[r2SCAN] CaBeF4 [I41/amd, #141]: ρ = 2.89 g/cm3, signed distance to the hull of all other phases (positive above) = -32 meV per atom, cohesive energy (E_coh) = 5.47 eV/atom
[optB86b-vdW] Sb16HF47 [Cm], no spin: ρ = 4.61 g/cm3
[r2SCAN] ScRh6SiAs3 [P-6m2, #187]: ρ = 9.29 g/cm3, signed distance to the hull of all other phases (positive above) = -7 meV per atom, cohesive energy (E_coh) = 5.35 eV/atom, electronic DOS g(EF) = 0.50 per eV per atom
[r2SCAN] ThAgZn [P63/mmc, #194]: ρ = 10.16 g/cm3, signed distance to the hull of all other phases (positive above) = 24 meV per atom, cohesive energy (E_coh) = 3.64 eV/atom, electronic DOS g(EF) = 0.85 per eV per atom
[r²SCAN+rVV10] RbAl3Sn2As6 [I-4m2]: ρ = 4.49 g/cm3, signed distance to the hull of all other phases (positive above) = 80 meV per atom, cohesive energy (E_coh) = 3.51 eV/atom
[r2SCAN] LiCd2GaO4 [Pc, #7]: ρ = 5.72 g/cm3, signed distance to the hull of all other phases (positive above) = 44 meV per atom, cohesive energy (E_coh) = 3.91 eV/atom
[r²SCAN+rVV10] CsTi21AlSn6Bi4 [Amm2, #38]: ρ = 6.46 g/cm3, signed distance to the hull of all other phases (positive above) = 44 meV per atom, cohesive energy (E_coh) = 4.54 eV/atom, electronic DOS g(EF) = 0.72 per eV per atom
[r2SCAN] CaCdZn2F8 [I-4, #82]: ρ = 4.82 g/cm3, signed distance to the hull of all other phases (positive above) = 19 meV per atom, cohesive energy (E_coh) = 4.03 eV/atom
[r2SCAN] Y6N7 [P4/mmm, #123]: ρ = 5.66 g/cm3, signed distance to the hull of all other phases (positive above) = 138 meV per atom, cohesive energy (E_coh) = 6.15 eV/atom, electronic DOS g(EF) = 0.18 per eV per atom
[r2SCAN] Mg3AgB4 [P-6m2, #187]: ρ = 3.94 g/cm3, signed distance to the hull of all other phases (positive above) = 30 meV per atom, cohesive energy (E_coh) = 4.25 eV/atom, electronic DOS g(EF) = 0.21 per eV per atom
[r2SCAN] R-Nb2O5: ρ = 4.49 g/cm3, signed distance to the hull of all other phases (positive above) = 9 meV per atom, cohesive energy (E_coh) = 6.73 eV/atom [measured: Nb2O5 (phase not stated): density 4.47 g/cm³ (theoretical (fully dense)), cohesive energy 6.79 eV per atom]
[r2SCAN] NbMo5Si2 [P-4m2, #115]: ρ = 8.78 g/cm3, signed distance to the hull of all other phases (positive above) = 5 meV per atom, cohesive energy (E_coh) = 5.87 eV/atom, electronic DOS g(EF) = 0.47 per eV per atom
[r2SCAN] LaHfO3F [Pc, #7]: ρ = 7.41 g/cm3, signed distance to the hull of all other phases (positive above) = 72 meV per atom, cohesive energy (E_coh) = 7.20 eV/atom
[r2SCAN] Tl3In5S8 [Cc, #9]: ρ = 5.29 g/cm3, signed distance to the hull of all other phases (positive above) = 38 meV per atom, cohesive energy (E_coh) = 3.29 eV/atom
[r2SCAN] Pd2SbAs2P [P21, #4]: ρ = 7.55 g/cm3, signed distance to the hull of all other phases (positive above) = 83 meV per atom, cohesive energy (E_coh) = 3.61 eV/atom, electronic DOS g(EF) = 0.18 per eV per atom
[r²SCAN+rVV10] SrLaMgFeO6 [Cm, #8]: ρ = 5.91 g/cm3, signed distance to the hull of all other phases (positive above) = -46 meV per atom, cohesive energy (E_coh) = 5.79 eV/atom
[r2SCAN] TaPt9Sn2 [P-3m1, #164]: ρ = 18.68 g/cm3, cohesive energy (E_coh) = 5.95 eV/atom, electronic DOS g(EF) = 0.38 per eV per atom
[r2SCAN] Mo9HgB9 [Imma, #74]: ρ = 9.26 g/cm3, signed distance to the hull of all other phases (positive above) = 41 meV per atom, cohesive energy (E_coh) = 6.08 eV/atom, electronic DOS g(EF) = 0.30 per eV per atom
[r2SCAN] ScTaB3H [R-3m, #166]: ρ = 7.84 g/cm3, signed distance to the hull of all other phases (positive above) = 71 meV per atom, cohesive energy (E_coh) = 6.25 eV/atom, electronic DOS g(EF) = 0.10 per eV per atom
[r²SCAN+rVV10] As2S9 [R-3c, #167]: ρ = 2.30 g/cm3, cohesive energy (E_coh) = 3.09 eV/atom
[r2SCAN] Sr2IrO4 [P-62m, #189]: ρ = 7.55 g/cm3, signed distance to the hull of all other phases (positive above) = 75 meV per atom, cohesive energy (E_coh) = 5.28 eV/atom
[r2SCAN] Hf2Pd4Pt9 [I4/m, #87]: ρ = 17.90 g/cm3, signed distance to the hull of all other phases (positive above) = 72 meV per atom, cohesive energy (E_coh) = 5.91 eV/atom, electronic DOS g(EF) = 0.59 per eV per atom
[r2SCAN] NaBaAgSiO4 [P212121]: ρ = 4.72 g/cm3, signed distance to the hull of all other phases (positive above) = 84 meV per atom, cohesive energy (E_coh) = 5.07 eV/atom
[r2SCAN] Sc3V7C8 [I4/m, #87]: ρ = 4.97 g/cm3, signed distance to the hull of all other phases (positive above) = 17 meV per atom, cohesive energy (E_coh) = 6.52 eV/atom, electronic DOS g(EF) = 0.32 per eV per atom